Computed values

crystal & symmetry & theory & remark & highest-frequency Γ mode without LO–TO splitting [cm^-1] \\
\hline
OsPbF$_{6}$ & R-3m, #166 & HSE06 hybrid DFT & without LO-TO splitting & 638 \\
In$_{2}$La$_{2}$ZnMg & Immm, #71 & PET-MAD-S 1.6 (machine-learned potential) & without LO-TO splitting & 246 \\
ZnCu$_{2}$Ni$_{6}$ & Fmmm, #69 & PET-OMat-S (machine-learned potential) & without LO-TO splitting & 260 \\
Y6ScInN8 & P2/m & MACE-MPA-0 (machine-learned potential) & without LO-TO splitting & 559 \\